[DD-PBE0] interstitial As at the Σ5 (210)[001] symmetric tilt grain boundary in diamond-cubic Si, charge state q = 0, one solute per 0.99 nm² of boundary (remark: not checked against measurements): solute trapping energy at the most stable trap site relative to an interstitial site in bulk Si, negative if trapped = -1.65 eV